First-principles data

crystal	symmetry	case	functional	result
orthorhombic SbO2(OH)	Fdd2, no. 43	-	r2SCAN	density 4.05 g/cm³; energy above competing phases 25 meV/atom; cohesive energy 3.96 eV/atom
Ba3Rh	Immm	-	r2SCAN	density 4.41 g/cm³; energy above competing phases 20 meV/atom; cohesive energy 3.09 eV/atom; states at Fermi level 0.72 per eV per atom
monoclinic Ba2Se3	C2/m, no. 12	-	r2SCAN+rVV10	density 5.05 g/cm³; energy above competing phases 70 meV/atom; cohesive energy 4.39 eV/atom
rhombohedral SrBi2Se4	R-3m, no. 166	-	HSE06	theoretical least direct gap 1.10 eV; theoretical band gap with spin-orbit coupling 0.38 eV
LiLa2FeO6	R-3	-	HSE06	formation energy -2.54 eV/atom
tetragonal Ba3PbCl8	I4/mmm, no. 139	-	GW (G0W0 from HSE06)	theoretical band gap 7.13 eV
orthorhombic Ni2RhP	Cmcm, no. 63	(112) face, non-spin-polarized	r2SCAN	surface energy 1.77 J/m2
trigonal ThAlSi2	P-3m1, no. 164	-	the RPA on formation and cohesion (on r2SCAN's orbitals)	formation energy by the RPA -0.39 eV per atom
hexagonal NaCaP	P-62m, no. 189	-	diffusion Monte Carlo on cohesion (with LDA's fixed nodes, against r2SCAN)	correction by diffusion Monte Carlo to the cohesive energy -0.11 eV per atom
YIn(PO4)2	I-4m2	-	G0W0 from r2SCAN (with r2SCAN's spin-orbit coupling added)	theoretical least direct gap by G0W0 with spin-orbit coupling 6.42 eV; theoretical excess of the least direct gap over the band gap by G0W0 with spin-orbit coupling 0.00 eV
monoclinic Be2Si2As3P	C2, no. 5	-	HSE06, with r2SCAN's spin-orbit correction	theoretical band gap in the cell 1.53 eV
triclinic Bi4O7	P-1, no. 2	(110) face	r2SCAN+rVV10	ionization potential 5.14 eV
Y3Rh4Ge13	Pm-3n	(211) surface	r2SCAN	surface energy 1.02 J/m2
γ′-Fe3NiN	-	-	r2SCAN	density 7.47 g/cm³; energy above competing phases 57 meV/atom; cohesive energy 4.74 eV/atom; states at Fermi level 0.73 per eV per atom
orthorhombic PtCrO4	Cmmm, no. 65	-	r2SCAN+U	density 8.39 g/cm³; energy above competing phases 5 meV/atom; states at Fermi level 0.36 per eV per atom
rhombohedral RbTbO2	R-3m, no. 166	-	r2SCAN+rVV10	formation energy -3.02 eV/atom